DFT results

cubic AgGaKFrCl6 (space group F-43m); DFT (PBEsol); linear birefringence (e-ray index minus o-ray index) 0.000